crystal & space group & system & functional & remark & result \\
\hline
double perovskite Ba2YMoO6(110) & - & 8.8 Å thick film & DFT-r2SCAN & - & WF 2.9 eV \\
V4InC2Sb & P-6m2 & substitutional Zn on the In site, on 1 of 4 sublattice sites & DFT-PBEsol & - & substitutional energy 0.1 eV \\
RbHg2InTe4 & I222 & (010) surface, 8.8 Å film & r²SCAN+D3(BJ)+SOC & - & specific surface energy 0.2 J/m² \\
Cd2Zn4S3Se3 & P3m1 & neutral S interstitial, 48-atom cell, from the pure elements & DFT-r2SCAN & - & formation energy 1.6 eV \\
Ba3Ti2InO9 & P-3m1 & neutral native Ti interstitial, 30 atoms/cell & MS0 & - & N(E) within ~0.4 eV of E_F 0.011 states/eV per atom; total magnetic moment per cell 0.000 Bohr magnetons; highest spin magnetic moment among all atomic sites 0.000 Bohr magnetons \\
Mg8SiSn3 & Pm-3m & - & evGW0@r²SCAN & - & theoretical band-gap energy 0.4 eV \\
VCoNi2Si5(010) & Imm2 & 3.8 Å thick film & TM & - & EA 4.5 eV \\
Pd5Sn(100) & C2/m & 4.1 Å thick film & DFT-r2SCAN & - & WF 4.6 eV \\
Cu2ZnBr4 & P-42m & substitutional Cd on the Cu site, on 1 of 8 sublattice sites & HLE16 & - & theoretical largest energy gap near the Fermi level 1.722 eV; theoretical occupied-unoccupied gap 0.984 eV \\
Mn3Ni & P63/mmc & (0001) surface, 5.9 Å film & DFT-r2SCAN & - & average nearest-neighbor distance 2.458 Å; separation of the film's two opposite outermost atomic planes 4.761 Å; separation of the closest pair of atoms 2.446 Å \\
HfGe3O8 & C2/m & neutral O vacancy (site 3 of 3), 36-site supercell, all Δμ = 0 relative to the elemental phases & DFT-HSE06 & doubtful: it includes the strain energy of another functional's geometry & formation energy 4.9 eV \\
KNaPdSe2(110) & Cmc21 & 3.6 Å thick film & DFT-PBEsol & - & specific surface energy 0.6 J/m² \\
Fe3Pt2Pd(110) & P4/mmm & 7.6 Å thick film & PBEsol+SOC & - & specific surface energy 2.4 J/m² \\
ordered MgSe0.25Te0.75(11-20) & R3m & 4.5 Å thick film & DFT-r2SCAN & - & theoretical band-gap energy 3.5 eV \\
Nb5Cu(110) & P4/mmm & 9.3 Å thick film & r²SCAN+SOC & - & N(E) within ~0.2 eV of E_F 1.005 states/eV per atom \\
Co2PtNi3 & Amm2 & - & HSEsol & - & N(E) within ~0.2 eV of E_F 0.333 states/eV per atom; spin polarization near the Fermi level -33.79 %; highest spin magnetic moment among all atomic sites 2.160 Bohr magnetons \\